Simulation summary

ωB97X-D3(BJ) predicts that gaseous AgCl(CNMe) (name: chloro(methyl isocyanide)silver) has a r(Ag-Cl) of 2.281 Å, a center-to-ligand Ag-C separation of 2.036 Å and a C–Ag–Cl angle of 180 °.